{"compound": "Ta3As5", "space_group": "#63", "method": "DFT-HSE06", "calculated energy band gap [eV]": 0.00}
{"compound": "CeIrPt", "space_group": "#74", "method": "SevenNet-l3i5 (machine-learned potential)", "volume per atom [A^3/atom]": 18.8}